First-principles data

SnZnO₂ in P4mm | r2SCAN+rVV10 | hole mass (harmonic mean over directions) 1.498 m_e